[PBEsol] cubic ordered NaIn₀.₅Al₀.₅ (space group F-43m, No. 216): elastic constant C44 = 22.88 GPa, Poisson's ratio (Hill average) = 0.258, longitudinal speed of sound in a polycrystal = 3.899 km/s, transverse speed of sound in a polycrystal = 2.226 km/s, elastic Debye temperature = 261.3 K